Calculated properties

HSE06 gives an O atom (bonded to 3 Hf at 2.04 to 2.12 Å; 5.7 Å into the orthorhombic HfO2 from the interface) in a stack of o-HfO2(100) on a-SiO2 (remark: one small model of the interface) an O IAO charge (ground state) of -0.78 e.
rev-vdW-DF2 predicts that Ti(NH3)Br3(ads) on TiN(100) with N/Ti termination (remark: this method missed its lab check) has an E_form using solid Ti and HBr, NH3 and H2 gases as references of -7.24 eV.
r2SCAN+rVV10//rev-vdW-DF2 predicts that the reaction IrF6* + Al* → IrF5* + AlF* on Ir(111) (remark: this method puts whole depositions too far uphill) has an energy change of the surface reaction, each species adsorbed on its own of -3.24 eV.
PBEsol ΔSCF on HSE06 geometries gives an O atom (bonded to 1 Al at 1.82 Å and 2 Zr at 2.05 to 2.18 Å; 1.7 Å from the defect's centre; 1.3 Å into the amorphous ZrO2 from the interface) at an O vacancy (charge +1; spin moment 1 μB; 1.7 Å into the amorphous ZrO2 from the interface) in a stack of amorphous ZrO2 on an amorphous Al2O3 substrate (remark: atoms' shifts narrowly missed their lab check; one small model of the interface; the mean of any spin-split line; includes a wider rearrangement of the stack; the carrier is trapped on other atoms nearby) an O 1s binding energy shift relative to the average inside the defect-free amorphous ZrO2 of 0.35 eV.
r2SCAN+rVV10 gives wurtzite AlN co-doped with Ca (16.7% of cation sites) and Hf (16.7% of cation sites) ((0001) film, +2% biaxial strain, one Al32Ca8Hf8N48 SQS) (remark: not checked against measurements) a clamped static relative permittivity perpendicular to the c axis of 10.00 and a c-axis static dielectric constant, strain-clamped of 13.11.
HSE06 predicts that the Hf_Si defect in β-Si3N4 (charge -1, spin 1/2, about Cs symmetry, nucleus: N with 2 Si at 1.65 to 1.68 Å and 1 Hf at 2.00 Å, 2.0 Å from the atom with the most spin, mean of 2 alike) has a ¹⁴N Fermi contact hyperfine constant of 6.00 MHz, a dipolar hyperfine coupling T of ¹⁴N (A∥ = A_iso + 2T) of 1.23 MHz, a ¹⁴N quadrupole coupling constant e²qQ/h of 1.36 MHz, a η of 0.68, an atomic spin population (Voronoi partitioning) of 0.045 electrons and a site-projected net spin of s character (PAW sphere) of 0.002 electrons.
r²SCAN gives a perfect crystal of fcc Cu (pulled normal to (113) at 0 K with the lateral lattice held and no shear, in its smallest cell, which allows no slip, tension positive) an axial stress at an applied strain of 30% of 23.0 GPa, an axial stress at an applied strain of 33% of 22.9 GPa and an axial stress at an applied strain of 36% of 22.7 GPa.
ωB97X-D3(BJ) predicts that gaseous ZrHF⁻ (doublet, anion of: fluorohydridozirconium) has an ω_harm (mode 1 of 3, numbered by increasing wavenumber) of 277 cm⁻¹, an ω_harm (mode 2 of 3, numbered by increasing wavenumber) of 577 cm⁻¹ and an ω_harm (mode 3 of 3, numbered by increasing wavenumber) of 1423 cm⁻¹.
rev-vdW-DF2 predicts that CH3C(CH2)NCCHN adsorbed on Ni-terminated δ-Ni2Si(100) (axes b < a < c) (remark: this method missed its lab check) has an energy of formation from CH4(g), NH3(g) and H2(g) of 5.98 eV.
ωB97X-D3(BJ) gives the homogeneous gas-phase protolytic reaction between WF6 and N2H4 producing W(NH2NH)F5 and HF an activation entropy ΔS‡ at 298 K and 1 bar for the singlet pathway from isolated reactants of -158.5 J/(mol K) and a zero-point vibrational energy contribution to the enthalpy of activation from separated reactants along the singlet path of 2.5 kJ mol⁻¹.
HISS predicts that As on Si's site next to a vacancy of C in 4H-SiC (P63mc) (on the hexagonal site of Si and the quasi-cubic site of C, net spin 1 μB at charge 0 and 0 μB at charge -1) (remark: such values missed their lab check) has a ΔE_rel at q = 0, initial geometry q = -1 of 0.64 eV, a HR factor, q = 0, starting at the q = -1 geometry of 19, an effective vibrational energy ħΩ of the charge 0 state along the 0/-1 configuration coordinate of 31 meV, a ΔE_rel at q = -1, initial geometry q = 0 of 0.61 eV, a HR factor, q = -1, starting at the q = 0 geometry of 14 and an effective vibrational energy ħΩ of the charge -1 state along the 0/-1 configuration coordinate of 38 meV.
HSE06 on r2SCAN geometries gives an additional aluminum atom in the amorphous La2Si2O7 matrix (charge state +3, E_F at midgap, averaged over the lowest-energy site of each cell) (remark: not checked against measurements; a learned potential made the glass) a solution energy referenced to the isolated Al atom of -6.77 eV.
transition-state theory on rev-vdW-DF2//r2SCAN+rVV10 gives the reaction Si-H* + MoCl5 → Si-Cl* + MoHCl4 on Si(100)-(2×1), with one H on each dimer atom (1.18 nm² cell, gas at 10 Pa) (remark: this method missed its lab check on sticking probabilities) an Arrhenius activation energy of the surface reaction starting from the adsorbed state at 250 °C of 0.64 eV, a log10[k(250 °C)/s⁻¹] for the adsorbed precursor state reacting of 5.9, a lg(k_rev/s⁻¹), T = 250 °C of 8.2 and a log10 of the reaction probability at 250 °C of -4.7.
HISS gives the Na_Hf defect in monoclinic HfO2 (total magnetization (μB): 0 for q = -1, 1 for q = -2) (remark: one charge is never the lowest (negative U); one vibration describes it poorly; from an extrapolated curve; such values missed their lab check) a HR factor, q = -1, starting at the q = -2 geometry of 51.
RPBE//r2SCAN+rVV10 predicts that the ligand transfer F* + GeCl4 → Cl* + GeFCl3, which hands Cl to a top Al atom (originally bonded to 3 O and 3 F) on fluorinated α-phase Al2O3(0001) with 15.3 F per square nanometre (A = 1.37 nm² per surface cell) (remark: not checked against measurements) has an E_ads before reaction (negative = bound) of 0.16 eV and a net reaction energy including product desorption, relative to the separated reactants, for the lowest-energy surface form found of 1.39 eV.
r2SCAN + T-matrix and Boltzmann transport gives Sn on Zn's site in ZnInGaO4 (R3m) (ordered model, charge +2, no free-carrier scattering, 1e20 defects/cm³, averaged over directions) (remark: this method missed its lab check on dopants that give free carriers; the defect's scattering is probably a little low; the real, disordered material conducts heat much less well) a κ_L (300 K, defect IFC perturbation only) of 22.5 W m⁻¹ K⁻¹.